Simulation summary

* Cu3ZnAl2 (Imma): PBEsol crystallographic density Dx 6.744 g/cm^3, nearest-neighbor distance averaged over all atoms 2.542 Å, cell parameter a 4.191 Å, b-axis length 5.797 Å, unit cell dimension c 12.56 Å, minimum distance from Cu to any other atom 2.540 Å
* CdZr3N (#63): r2SCAN crystallographic density Dx 7.240 g/cm^3, nearest-neighbor distance averaged over all atoms 2.415 Å, cell parameter a 3.352 Å, b-axis length 11.94 Å, unit cell dimension c 9.168 Å, avg. NN distance at the N site (6 neighbors) 2.274 Å
* CdZnS2 (Amm2): r2SCAN crystallographic density Dx 5.055 g/cm^3, nearest-neighbor distance averaged over all atoms 2.425 Å, cell parameter a 4.939 Å, b-axis length 5.175 Å, unit cell dimension c 6.219 Å, avg. NN distance at the S site (5 neighbors) 2.583 Å
* CuInSn6 (R-3): PBEsol crystallographic density Dx 7.304 g/cm^3, nearest-neighbor distance averaged over all atoms 2.686 Å, cell parameter a 6.816 Å, unit cell dimension c 15.10 Å, avg. NN distance at the In site (6 neighbors) 3.027 Å
* Nb2Pd3Ag (#99): r2SCAN crystallographic density Dx 10.44 g/cm^3, nearest-neighbor distance averaged over all atoms 2.753 Å, cell parameter a 3.379 Å, unit cell dimension c 8.538 Å, avg. NN distance at the Nb site (10 neighbors) 2.793 Å
* zinc tungsten oxide (#2): r2SCAN crystallographic density Dx 7.859 g/cm^3, nearest-neighbor distance averaged over all atoms 1.878 Å, cell parameter a 4.680 Å, b-axis length 4.935 Å, unit cell dimension c 5.731 Å, avg. NN distance at the Zn site (4 neighbors) 2.054 Å [observed: ZnWO4 (sanmartinite (wolframite type), P2/c): density = 7.872 g/cm³ (298 K, X-ray density, X-ray diffraction)]
* Y2ZnMnO6 (C2/m), spins alternating (110) planes: PBEsol crystallographic density Dx 5.997 g/cm^3, nearest-neighbor distance averaged over all atoms 1.964 Å
* Cd2SnSiAs2Sb2 (P1): r2SCAN crystallographic density Dx 5.426 g/cm^3, nearest-neighbor distance averaged over all atoms 2.537 Å, cell parameter a 6.245 Å, b-axis length 6.252 Å, unit cell dimension c 7.378 Å, avg. NN distance at the Si site (4 neighbors) 2.486 Å
* HfZrW2Se2Te6 (#6): rev-vdW-DF2 crystallographic density Dx 8.429 g/cm^3, nearest-neighbor distance averaged over all atoms 2.693 Å, cell parameter a 6.699 Å, b-axis length 3.536 Å, unit cell dimension c 12.99 Å, lattice angle β of the conventional cell 91.32 °
* AlScPt2Ga2 (#164): r2SCAN crystallographic density Dx 10.33 g/cm^3, nearest-neighbor distance averaged over all atoms 2.631 Å, cell parameter a 4.331 Å, unit cell dimension c 5.954 Å, avg. NN distance at the Al site (14 neighbors) 2.879 Å
* Zr2V2S7Se (#8): r2SCAN crystallographic density Dx 3.806 g/cm^3, nearest-neighbor distance averaged over all atoms 2.400 Å, cell parameter a 12.09 Å, b-axis length 7.438 Å, unit cell dimension c 6.892 Å, lattice angle β of the conventional cell 124.2 °
* MgHg2Te3 (#164): r2SCAN crystallographic density Dx 8.014 g/cm^3, nearest-neighbor distance averaged over all atoms 3.006 Å, cell parameter a 4.289 Å, unit cell dimension c 10.51 Å, avg. NN distance at the Mg site (6 neighbors) 2.981 Å
* BAl4AsSb4 (#44): r2SCAN crystallographic density Dx 4.359 g/cm^3, nearest-neighbor distance averaged over all atoms 2.473 Å, cell parameter a 4.175 Å, b-axis length 21.09 Å, unit cell dimension c 5.889 Å, avg. NN distance at the B site (4 neighbors) 2.342 Å
* lead monoselenide (#139): r2SCAN+rVV10 crystallographic density Dx 8.179 g/cm^3, nearest-neighbor distance averaged over all atoms 3.071 Å, cell parameter a 4.343 Å, unit cell dimension c 6.161 Å, mean first-shell distance at the Se site 3.071 Å [observed: PbSe (rock salt, Fm-3m): density = 8.26 g/cm³]
* Sc5AgAu4 (#123): r2SCAN crystallographic density Dx 9.515 g/cm^3, nearest-neighbor distance averaged over all atoms 2.925 Å, cell parameter a 3.403 Å, unit cell dimension c 16.89 Å, avg. NN distance at the Ag site (8 neighbors) 2.968 Å
* MnIr4CuGa2 (#123): PBEsol (remark: not the ground state) crystallographic density Dx 15.97 g/cm^3, nearest-neighbor distance averaged over all atoms 2.586 Å, cell parameter a 4.218 Å, unit cell dimension c 6.000 Å, avg. NN distance at the Ir site (8 neighbors) 2.588 Å
* ordered WSe1.6Te0.4 (#156): r2SCAN+rVV10 crystallographic density Dx 9.137 g/cm^3, nearest-neighbor distance averaged over all atoms 2.573 Å, cell parameter a 3.358 Å, unit cell dimension c 33.61 Å, avg. NN distance at the W site (6 neighbors) 2.587 Å
* Ru2NiGa2 (I4mm): r2SCAN crystallographic density Dx 10.25 g/cm^3, nearest-neighbor distance averaged over all atoms 2.541 Å, cell parameter a 2.973 Å, unit cell dimension c 14.67 Å, mean first-shell distance at the Ga site 2.667 Å
* dicopper telluride (#14): r2SCAN+D3(BJ) crystallographic density Dx 8.177 g/cm^3, nearest-neighbor distance averaged over all atoms 2.570 Å, cell parameter a 7.179 Å, b-axis length 4.146 Å, unit cell dimension c 8.109 Å, lattice angle β of the conventional cell 121.0 ° [observed: Cu2Te (hexagonal, P6/mmm): density = 7.27 g/cm³]
* MgZn3Se2Te2 (Pmm2): PBEsol crystallographic density Dx 5.026 g/cm^3, nearest-neighbor distance averaged over all atoms 2.540 Å, cell parameter a 4.188 Å, b-axis length 4.212 Å, unit cell dimension c 11.87 Å, avg. NN distance at the Mg site (4 neighbors) 2.660 Å
* Zr2Ag5 (#139): PBEsol crystallographic density Dx 9.407 g/cm^3, nearest-neighbor distance averaged over all atoms 2.883 Å, cell parameter a 3.003 Å, avg. NN distance at the Zr site (12 neighbors) 3.048 Å
* TaAu6Ni (#123): r2SCAN crystallographic density Dx 17.62 g/cm^3, nearest-neighbor distance averaged over all atoms 2.845 Å, cell parameter a 4.096 Å, unit cell dimension c 7.982 Å, avg. NN distance at the Ta site (12 neighbors) 2.892 Å
* ZnInBiTe (#160): r2SCAN crystallographic density Dx 6.363 g/cm^3, nearest-neighbor distance averaged over all atoms 2.756 Å, cell parameter a 4.575 Å, unit cell dimension c 22.32 Å, avg. NN distance at the Bi site (4 neighbors) 2.811 Å
* SrIrAlO6 (#163): r2SCAN crystallographic density Dx 5.599 g/cm^3, nearest-neighbor distance averaged over all atoms 1.961 Å, cell parameter a 5.046 Å, unit cell dimension c 10.84 Å, avg. NN distance at the Sr site (6 neighbors) 2.525 Å